{"compound": "LiLu4AlSe8", "space_group": "F-43m", "method": "PBE", "remark": "doubtful: it includes the strain energy of another functional's geometry", "formation energy [eV/atom]": -1.6}
{"compound": "Mg3SiGe2N6", "space_group": "#159", "method": "LDA", "remark": "doubtful: it includes the strain energy of another functional's geometry", "energy relative to the P31m order with 67% unlike pairs [meV/atom]": 2.369}
{"compound": "MgZn4S5", "space_group": "#160", "system": "ε_biax = -1.5% in the (0001) plane", "method": "PBEsol", "lattice constant a [Å]": 3.766, "lattice constant c [Å]": 47.55, "density [g/cm³]": 3.807, "mean distance to the nearest neighbour [Å]": 2.320, "shortest distance from S to its first shell of neighbours [Å]": 2.311, "longest distance from S to its first shell of neighbours [Å]": 2.448}
{"compound": "FeZnTe2", "space_group": "#115", "system": "+3.6% biaxial (001) strain at constant perpendicular cell length", "method": "rev-vdW-DF2", "remark": "doubtful", "density of states within about 0.4 eV of the Fermi level [states/eV per atom]": 0.798}